{"compound": "Be2CdHgSe4", "space_group": "I-42m", "method": "mTASK", "hole mass (harmonic mean over directions) [m_e]": 0.353}
{"compound": "C₉H₆FNO₃Se", "space_group": "P1̄, no. 2", "system": "keeping the C₉H₆FNO₃S lattice", "method": "HSE12s", "remark": "doubtful", "hole mass (harmonic mean over directions) [m_e]": 3.344}
{"compound": "P₄S₉ (tetraphosphorus nonasulfide)", "space_group": "P2₁/c, no. 14", "method": "r2SCAN+D4", "remark": "doubtful", "hole mass (harmonic mean over directions) [m_e]": 3.147}
{"compound": "O (oxygen)", "space_group": "P4₂/mnm, no. 136", "method": "rev-vdW-DF2", "hole mass (harmonic mean over directions) [m_e]": 6.496, "largest spin moment on one atom [μB]": 0.812}
{"compound": "ordered Si₀.₅Sn₀.₅", "space_group": "F4̄3m, no. 216", "system": "(111) in-plane biaxial strain of +0.75%", "method": "r2SCAN", "hole mass (harmonic mean over directions) [m_e]": 0.109, "energy relative to the unstrained cell [meV/atom]": 1.403, "mean in-plane stress, positive in tension [GPa]": 1.094}
{"compound": "Cd4GeSiO8", "space_group": "P2/m", "system": "+0.8% biaxial strain in the (010) plane", "method": "rev-vdW-DF2", "hole mass (harmonic mean over directions) [m_e]": 2.392, "energy relative to the unstrained cell [meV/atom]": 1.556, "mean in-plane stress, positive in tension [GPa]": 2.600}
{"compound": "C₁₈H₁₄O₂S₂", "space_group": "P1̄, no. 2", "system": "4 GPa", "method": "LDA", "remark": "doubtful", "hole mass (harmonic mean over directions) [m_e]": 1.238}
{"compound": "C₁₂H₂₄N₂S₂", "space_group": "P1̄, no. 2", "method": "HISS", "remark": "doubtful", "hole mass (harmonic mean over directions) [m_e]": 6.449}
{"compound": "Pb6CdS7", "space_group": "I4/mmm", "method": "PBEsol", "hole mass (harmonic mean over directions) [m_e]": 0.181}
{"compound": "B2PAs", "space_group": "R3m", "system": "-1.2% biaxial strain in the (10-10) plane", "method": "PBEsol", "hole mass (harmonic mean over directions) [m_e]": 0.254, "energy relative to the unstrained cell [meV/atom]": 4.643, "mean in-plane stress, positive in tension [GPa]": -4.932}
{"compound": "chalcopyrite CdSnP2", "space_group": "I-42d", "system": "+1.8% shear strain between [110] and [001]", "method": "r2SCAN", "hole mass (harmonic mean over directions) [m_e]": 0.154, "energy relative to the unstrained cell [meV/atom]": 1.123, "shear stress [GPa]": 0.782}
{"compound": "Ba3CaTe4", "space_group": "P4/mmm", "method": "r2SCAN", "hole mass (harmonic mean over directions) [m_e]": 0.426, "shear modulus (Hill average) [GPa]": 18.95, "Young's modulus (Hill average) [GPa]": 47.47, "elastic constant C11 [GPa]": 55.44, "elastic constant C12 [GPa]": 29.60}
{"compound": "CO₂ (carbon dioxide)", "space_group": "P4₂/mnm, no. 136", "method": "optB88-vdW", "remark": "doubtful", "hole mass (harmonic mean over directions) [m_e]": 2.995}
{"compound": "C₂H₁₂Ga₂N₂", "space_group": "P2₁/c, no. 14", "system": "2 GPa", "method": "vdW-DF-cx", "remark": "doubtful", "hole mass (harmonic mean over directions) [m_e]": 1.775}
{"compound": "CsNa2SbSe4", "space_group": "I-42m", "system": "+1.6% uniaxial strain along [100]", "method": "PBEsol", "hole mass (harmonic mean over directions) [m_e]": 1.936, "energy relative to the unstrained cell [meV/atom]": 0.718, "uniaxial stress, positive in tension [GPa]": 0.432}
{"compound": "C₁₆H₃₀Si₂", "space_group": "P1̄, no. 2", "system": "0.5 GPa", "method": "r2SCAN+D4", "hole mass (harmonic mean over directions) [m_e]": 2.811}
{"compound": "SrAg₂GeS₄", "space_group": "Pmn2₁, no. 31", "system": "(100) in-plane biaxial strain of +3%", "method": "r2SCAN", "hole mass (harmonic mean over directions) [m_e]": 1.014, "energy relative to the unstrained cell [meV/atom]": 3.672, "mean in-plane stress, positive in tension [GPa]": 0.808}
{"compound": "Ag2HfS2Se", "space_group": "C2/m", "system": "+2% uniaxial strain along [010], other dimensions held", "method": "PBEsol", "hole mass (harmonic mean over directions) [m_e]": 0.598, "energy relative to the unstrained cell [meV/atom]": 2.142, "uniaxial stress, positive in tension [GPa]": 1.666}
{"compound": "C₄H₂N₄S₄", "space_group": "C2/c, no. 15", "system": "6 GPa", "method": "HSE06+D3", "remark": "doubtful", "hole mass (harmonic mean over directions) [m_e]": 2.443}
{"compound": "CsAuSe2", "space_group": "P4/mbm", "method": "r2SCAN", "hole mass (harmonic mean over directions) [m_e]": 1.105}
{"compound": "BiSe₂ (bismuth diselenide)", "space_group": "C2/m, no. 12", "system": "under uniaxial strain of -3.6% in the [010] direction", "method": "rev-vdW-DF2", "hole mass (harmonic mean over directions) [m_e]": 0.223, "energy relative to the unstrained cell [meV/atom]": 6.542, "uniaxial stress, positive in tension [GPa]": -2.115}
{"compound": "CsRbP₂O₅", "space_group": "P1, no. 1", "method": "WC", "remark": "doubtful", "hole mass (harmonic mean over directions) [m_e]": 6.223}
{"compound": "LaInS₂", "space_group": "R3̄m, no. 166", "system": "1.5 GPa", "method": "r2SCAN", "hole mass (harmonic mean over directions) [m_e]": 0.371}
{"compound": "KBaSb", "space_group": "F4̄3m, no. 216", "method": "PBEsol", "remark": "doubtful", "hole mass (harmonic mean over directions) [m_e]": 1.048}
{"compound": "GeSe₂ (germanium diselenide)", "space_group": "Fdd2, no. 43", "system": "shear strain of +1.8% between the [100] and [010] directions", "method": "PBEsol", "hole mass (harmonic mean over directions) [m_e]": 3.309, "energy relative to the unstrained cell [meV/atom]": 0.354, "shear stress [GPa]": 0.218}
{"compound": "SnPb₄S₃Se₂", "space_group": "I4/mmm, no. 139", "method": "r2SCAN", "hole mass (harmonic mean over directions) [m_e]": 0.128}
{"compound": "Cd3HfSe2Br6", "space_group": "P21/c", "method": "PBEsol", "remark": "doubtful", "hole mass (harmonic mean over directions) [m_e]": 1.404}
{"compound": "C₈H₄N₂S₂", "space_group": "P2₁/c, no. 14", "system": "6 GPa", "method": "SG4", "hole mass (harmonic mean over directions) [m_e]": 1.686}
{"compound": "chalcopyrite lithium indium sulfide", "method": "OFR2", "hole mass (harmonic mean over directions) [m_e]": 0.679}
{"compound": "CS2", "space_group": "Cmce", "system": "at 3 GPa", "method": "r2SCAN", "hole mass (harmonic mean over directions) [m_e]": 0.805}
{"compound": "Pb₂Zn₅S₇", "space_group": "R3m, no. 160", "method": "r2SCAN+rVV10", "remark": "doubtful", "hole mass (harmonic mean over directions) [m_e]": 0.553}
{"compound": "C₄H₅BrClN₃", "space_group": "P1̄, no. 2", "system": "(001) in-plane biaxial strain of +3%", "method": "r2SCAN+D3(BJ)", "remark": "doubtful", "hole mass (harmonic mean over directions) [m_e]": 2.022}